Simulation summary

| crystal | case | theory | remark | log10 of the rate of crossing the barrier in s⁻¹ (from the gas at 1 Torr, per free site, 150 °C) | log10 of the rate of crossing the barrier in s⁻¹ (from the gas at 1 Torr, per free site, 250 °C) | log10 of the rate of crossing the barrier in s⁻¹ (from the gas at 1 Torr, per free site, 350 °C) | log10 of the rate constant of crossing the barrier in s⁻¹ (from the adsorbed state, 150 °C) | log10 of the rate constant of crossing the barrier in s⁻¹ (from the adsorbed state, 250 °C) | log10 of the rate constant of crossing the barrier in s⁻¹ (from the adsorbed state, 350 °C) |
|---|---|---|---|---|---|---|---|---|---|
| a-SiO2 with 1.4 free OH/nm² | ligand transfer O* + SOF2 → O-SOF* + F*, which hands F to a top Si atom (originally bonded to 4 O), 1.45 nm^2 surface supercell | transition-state theory on HSE06-D3(BJ)//r2SCAN+rVV10 | not checked against measurements; one patch of a glass that a learned potential made; the site is in a strained three-membered ring; the surface is metastable, as it has a lower form | -12.3 | -9.9 | -8.2 | -5.9 | -2.6 | -0.3 |